Calculated properties

[HSE06 with spin-orbit coupling] alpha-iodic acid: valley splitting of the valence edge in HSE06 = 46 meV
[HSE06 with spin-orbit coupling] matlockite-type lead fluorobromide: valley splitting of the valence edge in HSE06 = 0.000 meV